Calculated properties

## In-Ga-Zn oxide (amorphous, 4:2:3 metal atomic ratio), In atom (with a share of the trapped electrons; neighbours O at 2.13, 2.23, 2.26, 2.26 and 2.31 Å; nearest metal In at 2.75 Å; 2.09 Å from the defect) at an O vacancy holding one H (charge -1; as H on metal; the missing O was bonded to 3 In; nearest metals In at 1.4 Å, In at 2.1 Å, In at 2.3 Å, Zn at 2.9 Å and Zn at 3.3 Å)
LAK ΔSCF on r2SCAN geometries results
remark: not checked against measurements; a learned potential made the glass; it may ionize in a larger cell; metals trap two of the electrons, and in HSE06 such forms are almost never as stable as charge +1; without the cell's charged background, about 0.2 eV higher per unit of positive charge
In 3d core-level binding energy shift relative to the In average in the defect-free film: -0.81 eV

## gaseous Ir(iPr-amd)(CO), name: carbonyl(N,N'-diisopropylacetamidinato)iridium
PBE0-D3(BJ)//ωB97X-D3(BJ) results
remark: not checked against measurements
ionization energy without geometry relaxation: 6.75 eV
ionization energy (adiabatic): 6.52 eV
vertical electron affinity (VEA): 0.78 eV
adiabatic electron affinity (EA_a): 1.20 eV
first VDE of the corresponding monoanion: 1.68 eV

## wz-GaN with a cation-site In concentration of 33.3%, (0001) film, biaxial strain ε = 0%, one Ga32In16N48 quasirandom cell, no domain walls
DFT (PBEsol) results
remark: the same calculation in r2SCAN+rVV10 missed its lab check
substrate-clamped piezoelectric constant d33,f in the out-of-plane direction: 2.92 pm/V

## ZnInGaO4 (indium gallium zinc oxide) (space group R3m), Sb substitutional on Zn (Sb_Zn)
HSE06 hybrid DFT results
remark: the host's gap may be too narrow
trap level E_t − E_v (1+/3+): 2.34 eV
trap depth E_c − E_t (1+/3+): 0.70 eV